Calculated properties

Ba2RuO3 (Immm)
functional: DFT-r2SCAN
electron effective mass: 1.20 electron masses

Cu3Sb(PO4)4 (Pm)
functional: DFT-r2SCAN
electron effective mass: 3.50 electron masses

Fe2(TeO3)3 (Pnma)
functional: r2SCAN+U
electron effective mass: 4.80 electron masses

RaHgF4 (C2/c)
functional: DFT-r2SCAN
electron effective mass: 0.61 electron masses

RbKFe2Se4 (C2)
functional: r2SCAN+rVV10
electron effective mass: 4.50 electron masses

BaSr2Ge3S9 (P-1)
functional: r2SCAN+rVV10
electron effective mass: 1.60 electron masses

Na2FeSnO4 (P2/m)
functional: r2SCAN+U
electron effective mass: 0.43 electron masses

CsWSbO6 (Ima2)
functional: DFT-r2SCAN
electron effective mass: 2.10 electron masses

A-type Y2O3
functional: DFT-r2SCAN
electron effective mass: 0.85 electron masses

Ba6ZnMn2Cl6F12 (P-3)
functional: r2SCAN+U
electron effective mass: 1.00 electron masses

Cs2SrCl4 (Pbam)
functional: r2SCAN+rVV10
electron effective mass: 0.54 electron masses

AgAl3As2Se2 (P-4m2)
functional: DFT-r2SCAN
electron effective mass: 0.18 electron masses

RbCaSbCl6 (P312)
functional: r2SCAN+rVV10
electron effective mass: 1.30 electron masses

KAl2Br8 (P-1)
functional: r2SCAN+rVV10
electron effective mass: 45.00 electron masses

Ca3Lu4O9 (R3)
functional: DFT-r2SCAN
electron effective mass: 0.44 electron masses

C12H8Br2CoN4 (Pnnm)
functional: r2SCAN+rVV10
electron effective mass: 20.00 electron masses

CsGdHgS3 (Cmcm)
functional: r2SCAN+rVV10
electron effective mass: 0.40 electron masses

C14H12N2O2 (Pc)
functional: r2SCAN+rVV10
electron effective mass: 12.00 electron masses

GdInSe2 (R-3m)
functional: r2SCAN+rVV10
electron effective mass: 1.10 electron masses

C12H16OSe2 (P-1)
functional: r2SCAN+rVV10
electron effective mass: 2.30 electron masses

C38H34N6 (P-1)
functional: r2SCAN+rVV10
electron effective mass: 1.40 electron masses

K2CeTa5O15 (P4/mbm)
functional: r2SCAN+U
electron effective mass: 0.94 electron masses

Li2PbHfF8 (I-4)
functional: DFT-r2SCAN
electron effective mass: 3.40 electron masses

YCuS2 (R-3m)
functional: r2SCAN+rVV10
electron effective mass: 0.74 electron masses

Ga2I3 (P2_1/c)
functional: r2SCAN+rVV10
electron effective mass: 2.50 electron masses

TlPb2NpCl8 (Pmmm)
functional: r2SCAN+rVV10
electron effective mass: 22.00 electron masses

RbLi2YCl6 (R-3)
functional: r2SCAN+rVV10
electron effective mass: 3.40 electron masses

Al5O3N3 (Pmm2)
functional: DFT-r2SCAN
electron effective mass: 0.53 electron masses

ScIBr (P2_1/m)
functional: r2SCAN+rVV10
electron effective mass: 2.40 electron masses

CaCm2H8 (Immm)
functional: DFT-r2SCAN
electron effective mass: 0.98 electron masses

Tl3PaBr7 (Cm)
functional: r2SCAN+rVV10
electron effective mass: 31.00 electron masses

Rb2SnS3 (C2/m)
functional: r2SCAN+rVV10
electron effective mass: 0.51 electron masses